DFT results

* orthorhombic W$_3$Ge$_2$Si$_4$ [Fmm2], (010)-oriented surface, 6.9 Å thick: PBE average nearest-neighbour interatomic distance 2.551 Å, film thickness (nucleus to nucleus) 5.161 Å, minimum atomic pair distance r$_{min}$ 2.495 Å
* ZrTa2C3 [P-3m1], (10-10) surface, 11.1 Å film: PBE average nearest-neighbour interatomic distance 2.124 Å, film thickness (nucleus to nucleus) 9.867 Å, minimum atomic pair distance r$_{min}$ 1.997 Å